Computed values

According to r²SCAN+rVV10, TlBi5S8 [Cm] has a principal component of the electric field gradient at the thallium site of -9.31 ×10²¹ V/m² and a η of the EFG at Tl of 0.76.
At the r²SCAN+U level, KVMo2O8 [C2/c] shows an effective electron mass at 3° to the c direction of 2.8 m₀, an electron effective mass along the b axis of 4.2 m₀ and an electron effective mass m* along a direction tilted 3° from the reciprocal axis a* of 28 m₀.
At the r2SCAN meta-GGA level, Sm2OS2 [P2_1/c] shows a mean Bader basin volume V_Bader of Sm of 16.9 Å³, a mean Bader basin volume V_Bader of O of 13.2 Å³ and a mean Bader basin volume V_Bader of S of 28.1 Å³.
According to r2SCAN meta-GGA, Y3Sc3IrSi2 [P-62m] has a ρλ product along the least favorable axis of 43.9 ×10⁻¹⁶ Ω m² and a spin polarization of the current of 31 %.
According to r²SCAN+U, Li2Mn3SnO8 [Cmc21] has a Li–O nearest-neighbor distance of 1.82 Å, a Mn–O nearest-neighbor distance of 1.89 Å and a Sn–O nearest-neighbor distance of 2.03 Å.
At the r²SCAN+rVV10 level, C10H10Cl2N6O [P-1] shows a volume per atom of 10.3 Å^3/atom.
According to r2SCAN meta-GGA, NiPdB [P2_1/m] has a reflectivity at 450 nm of 56 %, a reflectivity at 550 nm of 53 %, a reflectivity at 633 nm of 55 % and a reflectivity at 650 nm of 56 %.
At the r2SCAN meta-GGA level, β-B2O3 [Cmc2_1] shows an average partial charge on boron by Bader partitioning of 2.45 e and an average partial charge on oxygen by Bader partitioning of -1.63 e.
At the r2SCAN meta-GGA level, Sr4SnO6 [R-3c] shows a dE_g/dP of 66.8 meV/GPa, a calculated hydrostatic deformation potential of the gap (dE_g/dlnV) of -6.45 eV, a calculated dE_g^dir/d ln V of -5.60 eV and a K of 96.5 GPa.
At the r2SCAN meta-GGA level, CaInGaF6 [P312] shows an In 5s orbital occupancy per atom of 1.9, an occupied In 5s band center relative to the valence band maximum of -0.91 eV, an In 5p orbital occupancy per atom of 0.3, an occupied In 5p band center relative to the valence band maximum of -4.13 eV, a Ga 4s orbital occupancy per atom of 0.4 and an occupied Ga 4s band center relative to the valence band maximum of -7.22 eV.
According to r²SCAN+rVV10 shifted to the HSE06 gap, CuSb2Xe2F16 [P2_1/c] has a n(0) of 1.50, an optical permittivity ε_opt of 2.24, an index of refraction at 589 nm of 1.51, an optical anisotropy Δn in the long-wavelength limit of 0.158, a birefringence value (Δn) at λ = 589 nm of 0.169 and an Abbe's number of 56.
According to r2SCAN meta-GGA, V6CN3 [R3] has an absorption cross section per particle volume (C_abs/V) for a small sphere immersed in water, 400 to 700 nm of 14 μm²/μm³ and an absorption cross section per particle volume (C_abs/V) for a small sphere immersed in water, 700 to 1350 nm of 4.2 μm²/μm³.
At the r²SCAN+rVV10 level, KHgScCl6 [P-31c] shows an energy separation between the two highest valence bands of 0.00 eV.
According to r²SCAN+rVV10, AgZrCl5 [C2/c] has a volume per atom of 25.3 Å^3/atom.
According to r2SCAN meta-GGA, Zr2NbAg [P4/mmm] has a ΔEf of -0.01 eV/atom.
According to r2SCAN meta-GGA, NiRuZnAl [Pmmm] has an ωp of 4.95 eV, a square root of the mean-square Fermi velocity of 5.23 ×10⁵ m/s, an interconnect figure of merit ρλ of 11.6 ×10⁻¹⁶ Ω m², a lowest free-carrier plasma energy of 3.97 eV, an ωp,max of 5.57 eV and an electrical resistivity times electron mean free path (ρ·λ) for transport along the best axis of 10.1 ×10⁻¹⁶ Ω m².